DFT results

1. TlScO₂ (Pmn2₁): DFT (r2SCAN) net magnetization 0.00 μB per atom
2. A15 Nb₃Pb (Pm3̄n): DFT (r2SCAN) net magnetization 0.00 μB per atom